organosilicate glass (SiCOH) with one methyl group to three Si (modelled as Si30C10O55H30), one NO molecule, at one cell's bottleneck, centred 1.8 Å from the nearest atom of the undisturbed glass, closest contact O to H 2.44 Å; rev-vdW-DF2 on r²SCAN+rVV10 geometries (remark: not checked against measurements; the glass is a bond-switching model; the search can miss sites where the gas takes an electron or reacts; the top is approximate, as no saddle converged); percolation barrier for permeation through the glass, measured from the free gas 0.01 eV; energy barrier for diffusion along the easiest path through the glass (highest point minus lowest-energy site) 0.28 eV
amorphous Al2SiO5, one triplet O2 molecule, at one cell's bottleneck, in a ring of 2 Al, 3 Si and 5 O atoms, centred 1.64 Å from the nearest atom of the undisturbed glass, closest contact O to Al 2.01 Å; r²SCAN on r²SCAN+rVV10 geometries (remark: not checked against measurements; a learned potential made the glass; the search can miss sites where the gas takes an electron or reacts); percolation barrier for permeation through the glass, measured from the free gas 2.83 eV; energy barrier for diffusion along the easiest path through the glass (highest point minus lowest-energy site) 2.06 eV
amorphous hydrogenated silicon with 10 at.% hydrogen content (simulated as H12Si108), one Ar atom, at the bottleneck of a single glass model, 12-ring of Si atoms, centered 1.52 Å from the nearest atom of the undeformed glass, closest gas–glass pair Ar–H at 2.39 Å; rev-vdW-DF2 on r²SCAN+rVV10 geometries (remark: not checked against measurements; a learned potential made the glass; bonds of the glass change); percolation barrier for permeation through the glass, measured from the free gas 4.33 eV; energy barrier for diffusion along the easiest path through the glass (highest point minus lowest-energy site) 4.46 eV
SiO2 (amorphous, densified), one HCl molecule; PBE0-D3(BJ) on r²SCAN+rVV10 geometries (remark: not checked against measurements; the glass is a bond-switching model; for the intact gas, which may also react with the glass; in some cells the top is approximate, as no saddle converged); 5-cell median of the bottleneck energy on the easiest permeation path through the glass, relative to the permeant in vacuum 2.23 eV; diffusion energy barrier ΔE_diff (top of the easiest pathway through the glass, with the lowest-energy site as zero), median value for 5 cells 2.21 eV
a-ZrO2, one He atom, in the ring of 4 Zr and 4 O forming one cell's limiting constriction, whose centre lies 1.55 Å from the nearest atom of the undistorted network, shortest contact 2.03 Å for He···O; rev-vdW-DF2 on r²SCAN+rVV10 geometries (remark: not checked against measurements; a learned potential made the glass; bonds of the glass change); percolation barrier for permeation through the glass, measured from the free gas 1.84 eV; energy barrier for diffusion along the easiest path through the glass (highest point minus lowest-energy site) 1.46 eV
a-Al2O3, one Kr atom, in the ring of 5 Al and 5 O forming one cell's limiting constriction, whose centre lies 1.56 Å from the nearest atom of the undistorted network, shortest contact 2.46 Å for Kr···O; PBE0-D3(BJ) on r²SCAN+rVV10 geometries (remark: not checked against measurements; a learned potential made the glass; bonds of the glass change; one of the path's saddles is unconfirmed, so the barrier may be too low; a lower path may be missing; the top is approximate, as no saddle converged); percolation barrier for permeation through the glass, measured from the free gas 6.23 eV; energy barrier for diffusion along the easiest path through the glass (highest point minus lowest-energy site) 5.07 eV
non-crystalline SiCN hydrogenated to 39 at.% H (cell formula Si36N22C28H54), one N2 molecule, bottleneck of a single cell, ring of 13 Si + 10 C + 3 N, center 1.78 Å from nearest unperturbed host atom, min. contact N–H 2.28 Å; r²SCAN on r²SCAN+rVV10 geometries (remark: not checked against measurements; the glass is a bond-switching model); percolation barrier for permeation through the glass, measured from the free gas 0.70 eV; energy barrier for diffusion along the easiest path through the glass (highest point minus lowest-energy site) 0.74 eV
porous organosilicate glass (SiCOH) with a CH3:Si ratio of 2:3 (Si27C18O45H54 model), one Xe atom, in the limiting constriction of one cell, whose centre lies 2.98 Å from the nearest atom of the undistorted network, shortest contact 3.35 Å for Xe···H; r²SCAN+rVV10 (remark: not checked against measurements; the glass is a bond-switching model); percolation barrier for permeation through the glass, measured from the free gas -0.15 eV; energy barrier for diffusion along the easiest path through the glass (highest point minus lowest-energy site) 0.09 eV; ZPE correction to the permeation barrier 0.00 eV